Calculated properties

At the r2SCAN+rVV10 level, Li (single atom) / free-standing pristine 1L 1H-MoS2 (at its adsorption site) shows a Bader effective charge of Li, positive for electron loss of 0.91 e, a r_min(Li–S) of 2.39 angstrom and a r_min(Li–Mo) of 3.04 angstrom.